Calculated properties

Compound	Space group	System	Functional	Remark	Result
reaction Mo(C6H6)2(g) + 4 SiH3Cl(g) → MoSi2(s) + C6H6(g) + 2 SiCl2(g) + 3 C2H2(g) + 6 H2(g)	-	-	ωB97M(2) with measured sublimation enthalpies and rev-vdW-DF2's formation energy of the solid	the same calculation in ωB97M-V missed its lab check	ΔH_298K for the reaction 6.27 eV
Ag-containing (21-31) twin boundary (TB) in HCP Ru	-	1.07 solute atoms per nm²	RPBE	the same calculation in r2SCAN missed its lab check	ΔE_seg of the lowest-energy segregation site vs. the most stable bulk Ru site (negative = favourable) -0.91 eV
dissociation of adsorbed CH3OH to adsorbed CH3O and H on Rh(111) with 1.9 preadsorbed acetylacetonate ligands per nm²	-	1.57 nm² cell, acac: acetylacetonate	rev-vdW-DF2	this method missed its lab check on clean surfaces' barriers; the barrier may be too high, as the path starts above the reactants' lowest state	activation energy from the adsorbed reactant 1.09 eV; reverse activation energy relative to the separately adsorbed products 0.91 eV
rutile SnO2	P42/mnm	N on O's site next to N on O's site, charge +1, spin 1/2, about C1 symmetry, nucleus: Sn with 4 O at 1.96 to 2.08 Å and 2 N at 2.09 to 2.14 Å, 2.09 Å from the atom with the most spin	hybrid DFT (HSE06)	this charge is never the stable one; the isotropic part lacks core polarization	¹¹⁹Sn isotropic hyperfine parameter 336 MHz; anisotropic ¹¹⁹Sn hyperfine coupling constant b (A∥ = a + 2b) -14.4 MHz
stepped Mo(321) with one top-plane Mo atom replaced by H	-	H sits at the side of the vacancy, whose formation is included	rev-vdW-DF2	-	height of H relative to the top atomic plane of the clean surface 0.59 Å; H displacement from the ideal lattice site 2.39 Å; nearest-neighbor H–Mo distance 1.90 Å; Bader charge on H -0.44 e; Δr_max (host atoms) 0.14 Å
W	Im-3m	random distribution of Ge on the W sublattice, 3.0 per 100 lattice sites	DFT (PBEsol)	-	RMS atomic displacement from lattice sites 0.01 Å; maximum principal strain relative to the perfect crystal at equal volume, in any cell, ±2 percentage points 0.1 %
interstitial O in amorphous In2O3	-	at a site where it rests at charge 0 as a peroxide ion, with O bonded to In at 2.16 Å, In at 2.22 Å, and O bonded to In at 2.11 Å, In at 2.33 Å, In at 2.53 Å, Fermi level at the conduction band minimum, against ½O2	HISS	a learned potential made the glass; not checked against measurements, and a related check on crystals missed; a single hole may be bound too weakly; one site in one model	formation energy of the defect in the -1 charge state -0.10 eV
thermal ALD of Ni on Ni(111) from NiCp(NO), then HCHO	-	doses: 10 Pa for 2 s then 100 Pa for 10 s, with 5 s purges	a mean-field microkinetic model on RPBE//rev-vdW-DF2 (worse than guessing on published processes)	this model missed its lab check; the model has no sink for the precursor's carbon, so any that stays limits growth; no growth of Ni, with solid C favoured; that may be false, as this functional puts deposition too far uphill	net Ni gain per ALD cycle at a substrate temperature of 100 °C 0.00 atoms/nm²; net Ni gain per ALD cycle at a substrate temperature of 200 °C 0.00 atoms/nm²; net Ni gain per ALD cycle at a substrate temperature of 300 °C 0.14 atoms/nm²
reactant complex of the gas-phase protolysis Ru(Me-amd)2(CO)2 + CH3OH → Ru(Me-amd)(CH3O)(CO)2 + HMe-amd	-	singlet; HMe-amd: N,N'-dimethylacetamidine, Me-amd: N,N'-dimethylacetamidinate	PBE0-D3(BJ)//ωB97X-D3(BJ)	not checked against measurements	relative enthalpy ΔH at 298 K (isolated reactants taken as zero) -27.5 kJ mol⁻¹
stepped (0001) surface of 4H-SiC (bilayer step height), all other surface sites capped by H	-	reaction SiH3* + H* → SiH2* + H2(g) (elimination from an adsorbed fragment; the group's H leaves with the other site's H) at an atom of a step's edge and a top atom bonded to it (C-SiH3 and Si-H), 2.62 nm² cell	rev-vdW-DF2//r2SCAN+rVV10	not checked against measurements	energy of reaction to the separated products 1.74 eV; ΔE(ads. products), pre-desorption reaction energy 1.70 eV; desorption energy of the gaseous product 0.04 eV
Hf2=O• dangling bond near the a-HfO2/1L WS2 interface	-	1.2 Å into the amorphous HfO2 from interface 2	HSE06+D3(BJ)	one site in one model; the defect moves or rebonds away from this site; this method missed its lab check	Fermi level at the +1/-1 charge-state crossover, relative to the monolayer WS2 VBM 0.16 eV
aqueous-phase Si-Si bond-breaking reaction of HF with Si(OH)3-Si(SiH3)2GeH3 (a model compound for SiGe)	-	3 further explicit waters, etchant at 1 mol/L, associative path	r2SCAN-D4/SMD//B3LYP-D4	this method missed its lab check; in ωB97M-V/SMD it lies below a neighboring minimum, so is no barrier from that side	G(TS3, H transfer) − G(isolated reactants) at 25 °C 11.4 kJ mol⁻¹
amorphous GaZnO_x (Ga/Zn = 1/1)	-	O atom (bonded to 2 Ga and 1 Zn; to 1 Ga and 2 Zn without the defect; 3.74 Å from the defect) at interstitial H (charge -1; as a hydroxyl; nearest metals Zn at 2.4 Å, Ga at 2.5 Å, Ga at 2.6 Å, Zn at 2.7 Å and Ga at 3.0 Å)	HSE06 on r2SCAN geometries	such values missed their lab check; a learned potential made the glass; metals trap two of the electrons; includes a lasting rearrangement of the glass	¹⁷O quadrupolar coupling constant C_Q 3.38 MHz
bare Ir(111)	-	band of the antisymmetric deformation of CH3 bonded to Al and Ir (the higher in wavenumber of 2 such; one mode per cell) at the reacting site before the step Cl* + AlMe2* → AlMe2Cl (earlier: AlMe2Cl monomer dissociates at its bond to Cl), 1.0 nm² cell	rev-vdW-DF2	not checked against measurements	out-of-plane IR intensity per cell 0.1 km/mol
monoclinic HfO2	P21/c	P on O's site, threefold O site, charge -1, P relaxed off the site	DFT (r2SCAN)	-	minimum phosphorus–oxygen separation within the combined coordination environment of P and its starting site 2.76 Å; longitudinal spring constant between phosphorus and its nearest oxygen atom among the neighbors of its relaxed and initial positions 4.1 eV/Å²; phosphorus–oxygen separation (2nd closest O atom neighbouring P or its initial position) 2.94 Å; longitudinal force constant between P and the 2nd nearest of the O atoms neighboring it or its starting site 2.6 eV/Å²
SiH2Cl2 adsorbed on Si-terminated C54-TiSi2(111) precovered with 3.9 (Cp) per nm²	-	1.82 nm² cell	r2SCAN+rVV10//rev-vdW-DF2	the same calculation in rev-vdW-DF2 missed its lab check on clean surfaces; the layer has a lower arrangement that the search missed	energy of adsorption (negative = exothermic) -0.37 eV